{"formula": "tetragonal SrC2", "sg": "I4/mmm", "xc": "HSEsol", "calculated width of the largest electronic gap close to E_F [eV]": 2.845, "calculated highest occupied to lowest unoccupied eigenvalue gap [eV]": 2.845}